First-principles data

According to r2SCAN, CaLaPt4Sn2 (P-6m2) has a real permittivity ε′ at 633 nm of -3.3 and an imaginary part of the dielectric function at 633 nm of 9.6.
At the r2SCAN level, Mg4ZnIn5 (P4/mmm) shows a real permittivity ε′ at 633 nm of -38 and an imaginary part of the dielectric function at 633 nm of 28.
At the r2SCAN level, tetragonal Al4Pt3MgCa2 (P-4m2) shows a real permittivity ε′ at 633 nm of -15 and an imaginary part of the dielectric function at 633 nm of 12.
According to r2SCAN, tetragonal PdRh3Ca2Ge4 (P-4m2) has a real permittivity ε′ at 633 nm of -9.7 and an imaginary part of the dielectric function at 633 nm of 8.6.
At the r2SCAN level, La2Pd4Al3 (Cmce) shows a real permittivity ε′ at 633 nm of -2.9 and an imaginary part of the dielectric function at 633 nm of 16.
At the r2SCAN level, tetragonal V3S (P42/nbc) shows a real permittivity ε′ at 633 nm of 1.5 and an imaginary part of the dielectric function at 633 nm of 30.
According to r2SCAN, hexagonal Al7Rh5Sc6 (P63/mcm) has a real permittivity ε′ at 633 nm of -5.5 and an imaginary part of the dielectric function at 633 nm of 17.
At the r2SCAN level, monoclinic Au4SrGe2 (C2/m) shows a real permittivity ε′ at 633 nm of -2.1 and an imaginary part of the dielectric function at 633 nm of 23.
At the r2SCAN level, tetragonal AlInZr (I41/amd) shows a real permittivity ε′ at 633 nm of 3.3 and an imaginary part of the dielectric function at 633 nm of 21.
According to r2SCAN, monoclinic Sn2Au3Sr (C2/m) has a real permittivity ε′ at 633 nm of -7.3 and an imaginary part of the dielectric function at 633 nm of 22.
At the r2SCAN level, BaCu2Zn5 (Immm) shows a real permittivity ε′ at 633 nm of -18 and an imaginary part of the dielectric function at 633 nm of 16.
At the r2SCAN level, tetragonal Mo5W2V (I4/mmm) shows a real permittivity ε′ at 633 nm of -2.4 and an imaginary part of the dielectric function at 633 nm of 28.